Computed values

When Nb4VMo (P-3m1, trigonal) is calculated with optB86b-vdW, the density of states within about 0.2 eV of the Fermi energy is 1.327 states/eV per atom.